First-principles data

| Crystal | Symmetry | Functional | Remark | Result |
|---|---|---|---|---|
| tetragonal K2InGaS4 | I-4 | GGA-PBEsol | - | hole effective mass (harmonic mean over directions) 0.740 m_e |
| tetragonal ZrTi2N3 | P4/mmm | PET-OMat-S (machine-learned potential) | without LO-TO splitting | highest Γ-point phonon frequency 580 1/cm |